| Formula | Space group | System | Functional | Result |
|---|---|---|---|---|
| Si$_{3}$N$_{4}$ | - | recoiling Si atom, β-Si3N4 structure, bonded to 4 N, 182-atom cell at 0 K, kicked about 3° off [-1010], 55° from pointing at a bonded neighbour, on a line that passes 0.9 Å from the N atom 3.2 Å ahead | r2SCAN molecular dynamics | maximum kinetic energy of any atom other than the PKA at a recoil energy of 35.7 eV 4.2 eV; maximum kinetic energy of any atom other than the PKA at a recoil energy of 42.8 eV 5.0 eV; maximum kinetic energy of any atom other than the PKA at a recoil energy of 51.4 eV 5.8 eV; maximum kinetic energy of any atom other than the PKA at a recoil energy of 61.6 eV 6.6 eV; maximum kinetic energy of any atom other than the PKA at a recoil energy of 67.5 eV 7.3 eV; maximum kinetic energy of any atom other than the PKA at a recoil energy of 74 eV 8.3 eV |
| Si | Fd$\bar{3}$m, No. 227 | recoiling Si atom, bonded to 4 Si, 144-atom cell at 0 K, kicked along [1 0.28 0.54], 26° from pointing at a bonded neighbour, on a line that passes 1.0 Å from the Si atom 2.1 Å ahead | r2SCAN molecular dynamics | maximum kinetic energy of any atom other than the PKA at a recoil energy of 18.8 eV 7.2 eV; maximum kinetic energy of any atom other than the PKA at a recoil energy of 20.6 eV 7.8 eV |
| AlN | P6$_{3}$mc, No. 186 | recoiling N atom, wurtzite structure, bonded to 4 Al, 192-atom cell at 0 K, kicked about 3° off [000-1], 3° from pointing at a bonded neighbour, on a line that passes 0.1 Å from the Al atom 1.9 Å ahead | r2SCAN molecular dynamics | maximum kinetic energy of any atom other than the PKA at a recoil energy of 106 eV 80.9 eV; maximum kinetic energy of any atom other than the PKA at a recoil energy of 117 eV 89.9 eV; maximum kinetic energy of any atom other than the PKA at a recoil energy of 128 eV 99.0 eV |
| SiC | P63mc | recoiling C atom, 4H polytype, on one of the polytype's inequivalent sites, bonded to 4 Si, 192-atom cell at 0 K, kicked about 3° off [11-20], 36° from pointing at a bonded neighbour, on a line that passes 0.2 Å from the C atom 3.1 Å ahead | r2SCAN molecular dynamics | maximum kinetic energy of any atom other than the PKA at a recoil energy of 11.9 eV 1.9 eV; maximum kinetic energy of any atom other than the PKA at a recoil energy of 14.3 eV 2.2 eV; maximum kinetic energy of any atom other than the PKA at a recoil energy of 17.2 eV 2.6 eV; maximum kinetic energy of any atom other than the PKA at a recoil energy of 18.8 eV 2.7 eV; maximum kinetic energy of any atom other than the PKA at a recoil energy of 20.6 eV 2.9 eV |
| C | Fd$\bar{3}$m, No. 227 | recoiling C atom, bonded to 4 C, 184-atom cell at 0 K, kicked along [-1 -0.52 -0.09], 43° from pointing at a bonded neighbour, on a line that passes 0.8 Å from the C atom 2.4 Å ahead | r2SCAN molecular dynamics | maximum kinetic energy of any atom other than the PKA at a recoil energy of 39.1 eV 10.1 eV; maximum kinetic energy of any atom other than the PKA at a recoil energy of 42.8 eV 12.8 eV |